{"compound": "AgCu4Zn5(101)", "space_group": "No. 123", "system": "11.2 Å film", "method": "DFT-HSE06", "remark": "doubtful: it includes the strain energy of another functional's geometry", "γ_surf [J m⁻²]": 1.2}